v2-sregTM gives the (100) surface of GdRuSi (P4/nmm) (4.2 Å film) a density of states N(E) averaged over approximately E_F ± 0.2 eV of 1.046 states/eV per atom, a spin polarization around the Fermi energy of 0.76 % and a highest spin moment of any atom of 6.851 μ_B. r2SCANh predicts that Bi3SbSc2Te9 (P1) has a computed widest band gap in the vicinity of the Fermi level of 1.412 eV and a computed E_gap (HOMO-LUMO) of 1.412 eV. N12 predicts that AlLaO (P4/nmm) has an atomic volume of 21.5 Å³/atom. DFT-LDA gives the TlSe-type InTe2Tl (101) surface (5.4 Å thick) an ionization potential (IP) of 5.06 eV.